Calculated properties

TiWRuCu (P4mm), (110) surface, 6.6 Å film | AM05 (remark: doubtful: it includes the strain energy of another functional's geometry) | surface energy per unit area: 2.68 J m⁻²
ordered Ge0.5SiSn0.5C (Cm, No. 8), (010) face, 3.4 Å film | r2SCAN | surface energy per unit area: 0.90 J m⁻²
zinc-blende GaBi (F-43m), (110) surface, 6.7 Å film | PBEsol | surface energy per unit area: 0.44 J m⁻²
lautite (AsCuS), (100) face, 11.4 Å film | PET-OMAD-S (machine-learned potential) | surface energy per unit area: 0.42 J m⁻²
ordered Hf0.2Zr0.8N (I4/m, No. 87), (001) face, 4.5 Å film | vdW-DF-C09 (remark: doubtful: it includes the strain energy of another functional's geometry) | surface energy per unit area: 2.03 J m⁻²
Ag (elemental silver) (R-3m, No. 166), (11-20) face, 4.3 Å film | r2SCAN | surface energy per unit area: 1.08 J m⁻²; vs experiment: Ag (phase not stated): mean surface energy 1.12 J/m² (at melting point)
hexagonal cadmium telluride, (11-20) face, 7.0 Å film | PET-OMat-S+D3(BJ) (machine-learned potential) | surface energy per unit area: 0.34 J m⁻²
CoCrCu (Imm2, No. 44), (010) face, 8.7 Å film | PBEsol (remark: doubtful) | surface energy per unit area: 3.15 J m⁻²